| formula | space group | functional | result |
|---|---|---|---|
| GaLaSi2 | #164 | r2SCAN | permittivity at 633 nm (ε1) -0.06; permittivity at 633 nm (ε2) 17 |
| Na6O6Te | #148 | HSE06 | calculated band gap 3.69 eV |